Simulation summary

At the LDA level, orthorhombic CS2 in No. 60 shows a directionally averaged hole effective mass (harmonic mean) of 0.842 m₀.
According to OFR2, cubic AlYMg2 in No. 225 has an electronic DOS in a window of about ±0.2 eV centered on the Fermi energy of 0.408 states/eV per atom and an avg. Fermi velocity vF of 5.712 10⁵ m/s.
According to r2SCAN, tetragonal RuSn2 in No. 140 has a ΔHf of -0.1 eV per atom.
According to vdW-DF2, orthorhombic CsRbMnF5 in No. 47 has a magnetization M of 0.5 μB/atom.
According to SevenNet-l3i5 (machine-learned potential), monoclinic Tl2PbZn2S4 in No. 12 has a ΔHf of -0.6 eV per atom.
According to r2SCAN, monoclinic ScBi2SeS3Cl in No. 8 (+1.5% biaxial strain in the (001) plane) has a strain energy of 3.223 meV per atom and a mean in-plane stress (negative in compression) of 1.429 GPa.
According to PET-OMat-S (machine-learned potential), tetragonal V4FeTe4 in No. 87 has a c11 of 64.23 GPa, a c12 of 67.12 GPa, a c13 of 30.73 GPa, a c33 of 128.8 GPa and a c44 of 45.61 GPa.
According to WC, cubic NiRu7 in No. 225 has a calculated band gap of 0.0 eV.
At the EV93 level, V in Im-3m (+2.25% uniaxial strain along [111]) shows an electronic DOS in a window of about ±0.2 eV centered on the Fermi energy of 1.774 states/eV per atom and an avg. Fermi velocity vF of 3.882 10⁵ m/s.
According to PET-OMat-S (machine-learned potential), cubic Sr2FeCrSe6 in No. 225 has a Voigt–Reuss–Hill shear modulus of 3.70 GPa, an aggregate Young's modulus Y (VRH) of 10.82 GPa, a c11 of 50.35 GPa, a c12 of 42.64 GPa, a c44 of 3.61 GPa and a Poisson's ratio (Voigt–Reuss–Hill average) of 0.460.
At the LDA level, trigonal NiS2 in No. 164 (remark: doubtful: it relaxed to a cell whose proportions differ from the given one's by over 8%) shows a compression modulus of 92 GPa. In experiments on NiS2 (vaesite, Pa-3), the bulk modulus is 109 GPa (isothermal, linear P-V fit to 4 GPa, static compression).
According to r2SCAN+rVV10, cubic Sc4NO3 in No. 221 has an electronic DOS in a window of about ±0.2 eV centered on the Fermi energy of 0.333 states/eV per atom.
According to HSE06, triclinic InSbTe4 in No. 2 has a calculated band gap of 0.0 eV.
According to PET-MAD-S 1.6 (machine-learned potential), Ni2Cu2Al3 in I4mm (+2.4% biaxial strain in the (001) plane) has a strain energy of 6.657 meV per atom and a mean in-plane stress (negative in compression) of 3.825 GPa.
At the vdW-DF3-opt1 level, tetragonal CsRbCa2As2 in No. 99 shows a calculated Eg^dir of 1.412 eV.
According to EAM (force field), Fe7Ni in Pmmm has a lowest zone-center optical phonon frequency (negative if imaginary) of 63.20 cm^-1.
According to PET-OMat-S (machine-learned potential), tetragonal ZrMnPd6 in No. 123 has a volume per atom of 16 Å3/atom.
At the rev-vdW-DF2 level, rhombohedral Zr3Se5Te in No. 146 (-1.5% biaxial strain in the (0001) plane) shows a volume per atom of 26 Å3/atom.
At the PBEsol level, tetragonal Al5N3As2 in No. 139 shows a lowest zone-center optical phonon frequency (negative if imaginary) of -243.6 cm^-1, a reflectivity at 589 nm of 34.88 %, a k (589 nm) of 1.235 and an index of refraction at 193 nm of 1.871.
According to BEEF-vdW, Y3Co7Pd2 in R-3m has a magnetization M of 0.7 μB/atom.
At the vdW-DF2 level, trigonal ScBi3Sb2Te9 in No. 156 shows a ΔHf of -0.3 eV per atom.
At the SevenNet-0 (machine-learned potential) level, orthorhombic TiNb6In in No. 38 shows a volume per atom of 19 Å3/atom.
According to SevenNet-0 (machine-learned potential), Cu6MoO8 in Pm-3 (-1.2% uniaxial strain along [110]) has a strain energy of 0.110 meV per atom and a σ (uniaxial, tension positive) of -0.288 GPa.
According to GAM, orthorhombic MgZnV2O6 in No. 38 (spins parallel) has a magnetization M of 0.2 μB/atom.